Calculated properties

| compound | space group | system | method | remark | result |
|---|---|---|---|---|---|
| wurtzite GaN | P63mc | Fe on Ga's site next to interstitial Li, charge 0, spin 2, about Cs symmetry, nucleus: N with 1 Li at 1.89 Å, 3 Ga at 1.93 to 1.97 Å and 1 Fe at 2.15 Å, 2.15 Å from the atom with the most spin, mean of 2 alike | PBEsol on HSE06 geometries | - | isotropic ¹⁴N hfcc 3.88 MHz; nitrogen-14 anisotropic hyperfine parameter (A∥ − a)/2 0.82 MHz; ¹⁴N quadrupole coupling constant e²qQ/h -0.93 MHz; spin-up minus spin-down electron count in the atom's Voronoi cell 0.076 electrons |
| aluminum nitride (AlN) | - | vacancy–Ge defect pair (V(Al)–Ge(Al)), charge -1, spin 1/2, about Cs symmetry, nucleus: N with 4 Al at 1.88 to 1.93 Å, 2.86 Å from the atom with the most spin, mean of 2 alike | r2SCAN on HSE06 geometries | in a test radical the isotropic part was over 25% off the all-electron value | isotropic ¹⁴N hfcc 4.84 MHz; nitrogen-14 anisotropic hyperfine parameter (A∥ − a)/2 2.19 MHz |
| β-Si3N4 | P63/m | Re on Si's site, charge 0, spin 1/2, about Cs symmetry, nucleus: N with 2 Si at 1.69 to 1.71 Å and 1 Re at 1.92 Å, 1.92 Å from the atom with the most spin, mean of 2 alike | HSE | - | isotropic ¹⁴N hfcc 0.21 MHz; nitrogen-14 anisotropic hyperfine parameter (A∥ − a)/2 5.05 MHz; ¹⁴N quadrupole coupling constant e²qQ/h -1.45 MHz; EFG asymmetry (Vxx − Vyy)/Vzz 0.16; spin-up minus spin-down electron count in the atom's Voronoi cell 0.094 electrons; s-projected spin magnetization within the atom's PAW sphere 0.001 electrons |
| cubic Y2O3 | Ia-3 | N on O's site next to Si on Y's site, charge -1, spin 1/2, on the Y site with 6 O at a mean 2.28 Å, about C1 symmetry, nucleus: N with 1 Si at 1.74 Å and 3 Y at 2.41 to 2.47 Å, part of the defect, 4.38 Å from the atom with the most spin | DD-PBE0 on HSE06 geometries | this charge is never the stable one | isotropic ¹⁴N hfcc 0.93 MHz; nitrogen-14 anisotropic hyperfine parameter (A∥ − a)/2 0.09 MHz; ¹⁴N quadrupole coupling constant e²qQ/h 1.34 MHz; spin-up minus spin-down electron count in the atom's Voronoi cell 0.001 electrons |
| h-BN | P63/mmc | C on N's site next to Mg on B's site, at the measured lattice, charge +1, spin 1/2, about Cs symmetry, nucleus: N with 3 B at 1.44 to 1.45 Å, 2.45 Å from the atom with the most spin, mean of 2 alike, the lower in isotropic coupling's size of 2 such | HSE | - | isotropic ¹⁴N hfcc 5.95 MHz; nitrogen-14 anisotropic hyperfine parameter (A∥ − a)/2 1.86 MHz; ¹⁴N quadrupole coupling constant e²qQ/h -0.15 MHz; EFG asymmetry (Vxx − Vyy)/Vzz 0.72; spin-up minus spin-down electron count in the atom's Voronoi cell 0.029 electrons; s-projected spin magnetization within the atom's PAW sphere 0.002 electrons |
| sinoite (disilicon dinitride oxide) | - | P–P defect pair (P(Si)–P(Si)), charge +1, spin 1/2, about C1 symmetry, nucleus: N with 1 P at 1.67 Å and 2 Si at 1.75 Å, 1.67 Å from the atom with the most spin | PBEsol on HSE06 geometries | this charge is never the stable one | isotropic ¹⁴N hfcc 29.8 MHz; nitrogen-14 anisotropic hyperfine parameter (A∥ − a)/2 3.30 MHz; ¹⁴N quadrupole coupling constant e²qQ/h -2.71 MHz; spin-up minus spin-down electron count in the atom's Voronoi cell 0.069 electrons |